Calculated properties

AlB2, (11-20) surface slab, thickness ≈ 8 Å, Sc substituted for the outermost Al by PBEsol -> mean nearest-neighbor separation 1.899 angstrom, vertical distance between the top and bottom atoms 6.450 angstrom, separation between a replacement atom and the closest atom in the rest of the thin film 2.435 angstrom
Pd5Pt2(001) (C2/m, #12), 6.1 Å thick layer by HSE12s -> mean density of states in a window of roughly ±0.2 eV centred on E_F 0.930 states/eV per atom